We ran PBEsol on r2SCAN+rVV10 geometries on a free-standing (0001) film of 7 cation layers cut from wurtzite (P63mc) AlN (2×2 cell, with 3 × (OH⁻ added on the positive face and H⁺ added on the negative face), doped with 1 Sc for Al per 33 Å² cell, dopants in the outermost cation layer at the polarization's negative face) (remark: not checked against measurements) and found that its solution energy (taking up rock-salt ScN and giving off wurtzite AlN) is 1.536 eV per Sc.

When a single Pb atom adsorbed on Rh(110) is calculated with DFT (PBEsol), the place-exchange energy with a surface atom is 0.738 eV.

We ran r2SCAN-D4/SMD//B3LYP-D4 with no outer waters and a literature proton hydration energy on the reaction [TeF(OH)3(H2O)](aq) ⇌ [TeOF(OH)2]⁻(aq) + H2O + H⁺(aq) (remark: the same calculation in ωB97M-V/SMD missed its lab check; the method's mean absolute error on like measurements is 4.0 log units) and found that its acidity constant pK_a at 25 °C is 6.5.

We ran HSE06-D3(BJ)//r2SCAN+rVV10 on the ligand transfer F* + PCl3 → Cl* + PFCl2, which hands Cl to a top Ga atom (originally bonded to 3 F and 2 O) on fluorinated β-Ga2O3(010) with 11.6 F/nm² (1.37 nm² cell) (remark: not checked against measurements; the surface is metastable, as it has a lower form) and found that its E(most strongly bound state found) − E(separated reactants) is -1.36 eV and its reaction energy from the most stable bound state found to the separated products is 0.61 eV.

When V_Si near the fully strained Si0.5Ge0.5/Si(001) heterointerface (2.1 Å into the Si0.5Ge0.5 from interface 1, at a site bonded to 1 Ge + 3 Si) is calculated with hybrid DFT (HSE06) (remark: one site in one model; this method missed its lab check), the Fermi level position above the Si0.5Ge0.5 VBM where the stable charge state changes between 0 and -1 is 0.35 eV, the (0/-1) charge transition level below the CBM of Si0.5Ge0.5 is 0.38 eV, the trap energy E_T − E_V for the 0/-1 transition, referenced to the Si valence band is 0.86 eV, the trap depth below the Si conduction band, 0/-1 transition is 0.26 eV, the Fermi level position above the Si0.5Ge0.5 VBM where the stable charge state changes between -1 and -2 is 0.66 eV and the (-1/-2) charge transition level below the CBM of Si0.5Ge0.5 is 0.07 eV.

We ran DFT (r2SCAN) on Si_Sb at the Sb core of the 30° Shockley partial dislocation in cubic AlSb (F-43m) (Burgers vector 1/6⟨112⟩, line along ⟨110⟩, glide plane (111), core structure: glide set, with its core atoms paired along the line, one defect per 17.5 Å of line) and found that its distance between silicon and its closest atom in the bulk, charge -1 is 2.46 angstrom and its net charge on the silicon atom from Löwdin population analysis, for the bulk defect with total charge -1 is -0.36 e.

We ran r2SCAN+rVV10 on the reaction O-Sb(OEt)2* + H2S → O-Sb(OEt)(SH)* + EtOH (co-reactant's ligand exchange; following O-H* + Sb(OEt)3 → O-Sb(OEt)2* + EtOH; the grafted Sb is bonded to one O of the surface) on α-cristobalite SiO2(101) with 4.9 single silanols per nm² (1.63 nm² cell) and found that its d(Sb-S) of the new bond, product is 2.43 angstrom.

We ran rev-vdW-DF2 on the reaction Ru(dmpd)2* + O* → Ru(dmpd)* + CH3C(CH2)CHC(CH2)(CH3)O* on Ru(10-15) precovered with 5.9 O per nm² (1.69 nm² cell, dmpd: 2,4-dimethylpentadienyl) (remark: this method missed its lab check on clean surfaces' barriers; the layer rearranges into a higher form than its reference, and a lower one may exist; the search may have missed a lower arrangement of the layer; DFT didn't follow the whole path; it binds differently on the clean surface; the clean surface's cell may differ in width; the clean surface's value is doubtful) and found that its transition-state energy relative to that on the clean surface, both referenced to the gas phase is 1.36 eV.

When the titanium-lithium pair (Ti_Hf–Li_i) in m-HfO2 (net spin 1 μB at charge 0 and 2 μB at charge -1) is calculated with DD-r2SCAN (remark: the host also self-traps holes; such values missed their lab check), the vertical emission energy for radiative hole capture at charge state -1 is 4.28 eV and the E_abs for hole photoemission to the valence band from q = 0 (vertical) is 6.21 eV.

We ran PBE0-D3(BJ) on r2SCAN+rVV10 geometries on one Ne atom in non-crystalline MgSiO3 (at one cell's bottleneck, in a ring of 3 Mg, 3 Si and 6 O atoms, centred 1.6 Å from the nearest atom of the undisturbed glass, closest contact Ne to Mg 2.13 Å) (remark: not checked against measurements; a learned potential made the glass) and found that its activation energy of permeability (peak of the lowest-barrier path across the glass, gas-phase reference) is 2.04 eV and its overall diffusion barrier along the optimal minimum-energy path (MEP) through the glass, referenced to the lowest-energy site is 2.04 eV.

We ran LDA on r2SCAN+rVV10 geometries on Zr in place of Hf at the 180° domain wall on (010) in polar orthorhombic (Pca21) HfO2 (with the tetragonal pattern kept and the polar layers in register, at +1% biaxial strain across the polar axis, charge 0, defect at (0, 0, 0) of the non-polar parent's cell, one defect per 53 Å² of wall, wall moving with oxygen staying in its cation tetrahedron) (remark: not checked against measurements; may be far too low, as this method favours a form midway through the step) and found that its migration barrier for the domain-wall step through the defect, easier direction is 0.211 eV, its domain-wall step barrier through the defect, harder direction is 0.241 eV and its E_b of the pristine domain wall (same wall area) is 0.255 eV.

We ran DFT (r2SCAN) on an O atom (bonded to 1 In, 1 Ga and 2 Zn; 2.88 Å from the defect) at an O vacancy holding two H (charge +2; as one H on metal and a hydroxyl; the missing O was bonded to 1 In, 1 Ga and 2 Zn; nearest metals Zn at 2.0 Å, Zn at 2.0 Å, In at 2.2 Å, Ga at 2.4 Å and Zn at 3.4 Å) in amorphous In-Ga-Zn oxide (In:Ga:Zn = 1:1:2) (remark: not checked against measurements; a learned potential made the glass; without the cell's charged background, about 0.2 eV higher per unit of positive charge; with the core hole its sign may differ) and found that its initial-state O 1s core-level binding energy shift relative to the O average in the defect-free film is 1.02 eV and its O 1s BE shift (initial state only, same atom, defective minus pristine) is 0.30 eV.

We ran TASK on r2SCAN+rVV10 geometries on a short-circuited TiN(111)/Al0.67Sc0.33N(0001)/TiN(111) capacitor with a wurtzite film and Ti-terminated electrodes (8 cation planes thick, ordered alloy with zigzag chains of the rarer cation, rock-salt TiN strained to fit the film, abrupt single-domain model, with 1 N removed and 1 O added for each outermost cation at its top interface, polarized toward the top interface) (remark: the same calculation in HSE06 missed its lab check; the electrode is strained by up to 5.6%; a band edge is near the Fermi level in r2SCAN+rVV10, so carriers may spill into the film) and found that its Φ_n (P pointing away from the interface) is 0.68 eV, its electron SBH at the interface on the head side of the polarization vector is 0.22 eV, its depth of the valence-band maximum below the electrode Fermi level (P away from the interface) is 3.08 eV and its φ_Bp at the interface where P points from the film into the electrode is 3.54 eV.

We ran harmonic transition-state theory on RPBE//rev-vdW-DF2 on the reaction SiH3N(CH3)2* → N(CH3)2* + SiH3* on Si-terminated C54-TiSi2(111) precovered with 17.6 Ti per nm² (1.36 nm² cell) (remark: the program warned about an electronic state; an adsorbed state may be short-lived; it may split as it lands; may be too fast, as any rise to the separated fragments isn't counted) and found that its 200 °C forward rate constant, log10(k/s⁻¹) is 11.4, its 300 °C forward rate constant, log10(k/s⁻¹) is 11.7 and its 400 °C forward rate constant, log10(k/s⁻¹) is 11.9.

We ran hybrid DFT (HSE06) on the indium-nitrogen pair (In_Ge–N_Ge) in diamond-cubic Ge (Fd-3m) (in its lowest form at each charge) and found that its minimum principal component of the elastic dipole tensor for q = 0 (positive = expansive) is -8.0 eV, its median of the three elastic dipole tensor eigenvalues for the defect with charge 0 (positive when the crystal tends to expand) is -8.0 eV and its largest eigenvalue of the defect force-dipole tensor at charge 0 (positive when the defect expands the lattice) is -6.5 eV.

We ran r2SCAN+rVV10 on HfO2:Sr (Pca2₁, 6.25% cation-site substitution, 3.12% of O sites vacant for charge balance) ((111) film at +2% biaxial strain, one quasi-random Hf30Sr2O62 cell, uniform polarization reversal with the polar and spacer layers swapping roles) (remark: not checked against measurements; the polar phase is strongly distorted) and found that its ΔE_sw (switching barrier) is 50.6 meV per formula unit, its energy offset of the reversed-polarization state from the starting state, without dopant migration is 36.7 meV per formula unit, its spontaneous polarisation along c, taken as half the switched charge is 32.1 μC cm⁻² and its projection of the spontaneous electric polarisation onto the film normal is 18.0 μC cm⁻².